Simulation summary

According to hybrid DFT (HSE06), C28H34N8O8S2 [P-1] has a calculated bandgap of 3.30 eV. According to r2SCAN+U, Ta2CoSr3O9 [P-3m1] has a largest spin magnetic moment in an atom-centered sphere of 2.62 μ_B. According to DFT (r2SCAN), GaEu2O3F [P4/nmm] has a mean Bader charge on europium atoms of 1.58 e, a mean Bader charge on gallium atoms of 1.93 e, a mean Bader charge on oxygen atoms of -1.41 e and a mean Bader charge on fluorine atoms of -0.88 e. At the DFT (r2SCAN) level, Pt2PdNi2Fe2 [C2/m] shows a volume per atom of 13.2 Å³ per atom. According to DFT (r2SCAN), IrMg2Na3O6 [C2/m] has a net spin moment of 0.00 Bohr magnetons per atom. At the DFT (r2SCAN) level, Ir12Ru3Cr [P4/mmm] shows a NN Cr–Ir separation of 2.70 Å, a nearest-neighbour spacing d(Ir–Ir) of 2.70 Å and a NN Ru–Ir separation of 2.70 Å. According to r2SCAN+rVV10, GdTbO2Br2 [P4mm] has a ΔEf of -3.26 eV atom⁻¹. According to DFT (r2SCAN), Ga2Rh4Mg5 [P-1] has an interband ε2 at 3 eV of 10 and an interband ε2 at 5 eV of 6.7. According to DFT (r2SCAN), SrNiCu2Ga4 [R-3m] has a mean Bader atomic volume of strontium of 20.5 Å³, a mean Bader atomic volume of nickel of 12.7 Å³, a mean Bader atomic volume of copper of 15.2 Å³ and a mean Bader atomic volume of gallium of 18.4 Å³. At the DFT (r2SCAN) level, In5Sc4Y [P4/mmm] shows a N(EF) of 0.57 per eV per atom. At the DFT (r2SCAN) level, Sc6InP2Se3 [C2/m] shows a NN Sc–P separation of 2.61 Å, a NN Sc–Se separation of 2.67 Å and a NN Sc–In separation of 2.82 Å. At the r2SCAN+rVV10 level, Ca4SbNSe [Cmcm] shows a N NQCC (absolute value) of 0.907 MHz, a highest nuclear quadrupole resonance frequency of nitrogen of 0.680 MHz, a zz component of the Se electric-field-gradient tensor in its principal axis system of -3.31 ×10²¹ V/m² and a ηQ(Se) of 0.33. According to DFT (r2SCAN), NiSi2P3 [Imm2] has a reflectivity at 450 nm of 47 %, a reflectivity at 550 nm of 42 %, a reflectivity at 633 nm of 38 % and a reflectivity at 650 nm of 36 %. At the DFT (r2SCAN) level, CaSbS3 [Pnma] shows a reflectivity at 450 nm of 31 %, a reflectivity at 550 nm of 29 %, a reflectivity at 633 nm of 36 % and a reflectivity at 650 nm of 36 %. At the r2SCAN+U+rVV10 level, Co2CeRbCl8 [R-3] shows a local magnetic moment on Ce of 1.01 μ_B and a local magnetic moment on Co of 2.55 μ_B. According to DFT (r2SCAN), GaInF4 [C2/c] has a mean Bader charge on indium atoms of 0.94 e, a mean Bader charge on gallium atoms of 2.21 e and a mean Bader charge on fluorine atoms of -0.79 e. According to DFT (r2SCAN), iridium diselenide [Pnma] has a ħω_p of 2.19 eV, a root mean square (RMS) electron velocity on the Fermi surface of 3.83 ×10⁵ m/s, a ρ0λ product of 43.1 ×10⁻¹⁶ Ω m², a lowest Drude plasma frequency of 0.86 eV, a maximum plasma frequency of 3.00 eV and a resistivity–mean free path product along the best axis of 24.3 ×10⁻¹⁶ Ω m². At the DFT (r2SCAN) level, AgNiMg2 [P4/mmm] shows a calculated bandgap of 0.00 eV. At the DFT (r2SCAN) level, Cu2YKO4 [P4/mmm] shows a ΔEf of -1.89 eV atom⁻¹. At the DFT (r2SCAN) level, full-Heusler AlNbFe2 [Fm-3m] shows a Fe 3d orbital occupancy per atom of 7.0, an occupied Fe 3d band center relative to the valence band maximum of -1.62 eV, a Nb 4d orbital occupancy per atom of 4.3, an occupied Nb 4d band center relative to the valence band maximum of -2.95 eV, an Al 3p orbital occupancy per atom of 2.4 and an occupied Al 3p band center relative to the valence band maximum of -3.27 eV. According to r2SCAN+U, CrIn2ZnF6 [I4/mmm] has a ∂Eg/∂p of -85.9 meV/GPa, a calculated ∂Eg/∂(ln V) of 5.05 eV, a calculated aV (lowest direct gap) of 5.37 eV, a d(log moment)/d(log volume) of 0.04 and a B of 58.8 GPa. According to r2SCAN+rVV10, TiBa2S4 [P21/c] has a NN Ti–S separation of 2.24 Å and a NN Ba–S separation of 3.08 Å. At the DFT (r2SCAN) level, Mg4LaCa5 [P4/mmm] shows a d(log moment)/d(log volume) of 0.39 and a B of 24.6 GPa. At the DFT (r2SCAN) level, Cu4ScY5 [P4/mmm] shows a ΔEf of -0.16 eV atom⁻¹.